First-principles data

α-cristobalite SiO2(101) surface with 4.9 single silanol groups per nm², band of the Si-O stretch of OH bonded to Hf and Si (one mode per cell) at the reacting site before the step O-HfBr3* + NH3 → O-HfBr2(NH2)* + HBr (earlier: HfBr4 binds at O-H and loses Br as HBr), supercell cross-section 1.6 nm²; r2SCAN+rVV10; mean length of the bonds involved in the stretch: 1.677 Å; bond-parallel Cartesian force constant k∥ between the two bonded atoms: 18.4 eV/Å²